Crystal; Symmetry; Case; Functional; Remark; Result
MgZn4S5; R3m; (11-20) surface, 3.9 Å film; SevenNet-0 (machine-learned potential); -; surface energy per unit area 0.37 J/m2
(0001) Au2Ag surface; #164; 14.1 Å thick; PBEsol+D3(BJ); -; vacuum work function 5.09 eV
Al2InB3Sb3As3; Cm; -; r²SCAN+rVV10; doubtful: it includes the strain energy of another functional's geometry; heat of formation 0.24 eV per atom
Ca3BN3; #123; neutral vacant calcium site (VCa) (6-fold site), 28-atom host supercell; PBEsol; doubtful: the moment doesn't fit the electron count, so bands are partly filled on this k-mesh; "total spin moment per cell 0.667 μB; max. atomic spin moment m_s 0.070 μB"
PdTeSe; #156; -; PBE; -; N(E) within ~0.4 eV of E_F 0.446 states/eV per atom
Al2PSb; #115; aluminum-site zinc (ZnAl), 1 out of 16; PBEsol; -; "lattice constant a 4.064 Å; unit cell dimension c 5.900 Å; mean dopant–neighbour distance over the 4 closest atoms 2.496 Å; ΔV_atom/V_atom -0.507 %"
Fe4Pt5Ni7; #115; platinum-site silver (AgPt) (next to 4 Fe and 8 Ni), dopant: Ag, 20%; PBEsol; -; "lattice constant a 3.655 Å; unit cell dimension c 14.79 Å; mean dopant–neighbour distance over the 12 closest atoms 2.598 Å; ΔV_atom/V_atom 0.655 %"
Zn2SSe; #160; neutral interstitial sulfur (S_i), 28-atom host supercell; HSE06@PBE; -; "calculated largest eigenvalue gap in the neighborhood of the Fermi level 2.734 eV; calculated highest occupied to lowest unoccupied eigenvalue gap 2.734 eV"